Computed values

Within HSE06 hybrid DFT, Ge dangling-bond defect of the Ge_2O≡Ge type near the interface of Al2O3 on Ge(001) (0.3 Å into the Ge from interface 2, the lower (001) face of Ge against Al2O3, total charge 0, reaction: Ge-H + HF → Ge-F + H2) (remark: one path at one site in one model; the products have a lower arrangement; not checked against measurements) is found to have an energy of the final state relative to the neutral passivated site alone and HF in the gas of 1.09 eV.